Simulation summary

Cu2HgSiTe3S [Cm], Cu_i by a hydrogen-like model (on r2SCAN+rVV10's band mass) (remark: a hydrogen-like estimate) => defect's donor level, below the conduction-band bottom 0.01 eV, defect's deepest level, from the nearer band edge 0.01 eV
CdZn2Se3 [Cc], Bi_Se by r2SCAN+rVV10, against HSE06's band edges => defect's donor level, below the conduction-band bottom 1.40 eV, defect's acceptor level, above the valence-band top 1.20 eV, defect's deepest level, from the nearer band edge 0.87 eV, peak of the defect's emission 0.90 eV, defect's classical barrier to capture 0.68 eV
trigonal hafnium molybdate [P-31c], Sb_Mo by r2SCAN+rVV10, against HSE06's band edges => defect's donor level, below the conduction-band bottom 3.34 eV, defect's acceptor level, above the valence-band top 1.60 eV, defect's deepest level, from the nearer band edge 1.60 eV
Zr5Ti7O24 [Pc], Li_i by r2SCAN, against HSE06's band edges => defect's donor level, below the conduction-band bottom 0.56 eV, defect's deepest level, from the nearer band edge 0.56 eV
6H-silicon carbide [P63mc], Cr_Si by r2SCAN, against HSE06's band edges => defect's donor level, below the conduction-band bottom 2.39 eV, defect's acceptor level, above the valence-band top 2.64 eV, defect's deepest level, from the nearer band edge 0.52 eV, peak of the defect's emission 2.02 eV, defect's classical barrier to capture 2.74 eV
Cd4SeS3 [Pmn21], interstitial F by r2SCAN, against HSE06's band edges => defect's donor level, below the conduction-band bottom 1.48 eV, defect's acceptor level, above the valence-band top 0.52 eV, defect's deepest level, from the nearer band edge 0.52 eV
Sr4Bi2O [I4mm], Sc on Sr's site by r2SCAN+rVV10, against HSE06's band edges => defect's donor level, below the conduction-band bottom 0.28 eV, defect's deepest level, from the nearer band edge 0.28 eV
cuprite (copper(I) oxide), Si_O by r2SCAN, against HSE06's band edges => defect's donor level, below the conduction-band bottom 1.35 eV, defect's acceptor level, above the valence-band top 1.59 eV, defect's deepest level, from the nearer band edge 0.68 eV
Ga7BN8 [Cm], Pd_Ga by r2SCAN, against HSE06's band edges => defect's donor level, below the conduction-band bottom 2.51 eV, defect's acceptor level, above the valence-band top 1.92 eV, defect's deepest level, from the nearer band edge 1.48 eV
cubic boron nitride, Co_B by r2SCAN, against HSE06's band edges => defect's donor level, below the conduction-band bottom 4.18 eV, defect's acceptor level, above the valence-band top 2.66 eV, defect's deepest level, from the nearer band edge 2.66 eV, peak of the defect's emission 2.67 eV, defect's classical barrier to capture 3.92 eV
Cu2HgSiTe2Se2 [C2], Li_i by a hydrogen-like model (on r2SCAN+rVV10's band mass) (remark: a hydrogen-like estimate) => defect's donor level, below the conduction-band bottom 0.01 eV, defect's deepest level, from the nearer band edge 0.01 eV
MgBeSn2As4 [I-4], interstitial Cl by r2SCAN+rVV10, against HSE06's band edges => defect's donor level, below the conduction-band bottom 0.68 eV, defect's deepest level, from the nearer band edge 0.59 eV